Computed values

formula; space group; method; atomic volume [A^3/atom]
MoBe2; Fd-3m; PBEsol; 10
LiHg10MoSe4S8; P1; r2SCAN+rVV10; 26